DFT results

Task: estimate the HSE result for Na2SnBr4 [Cmmm].
Answer: calculated VBM–CBM gap 3.39 eV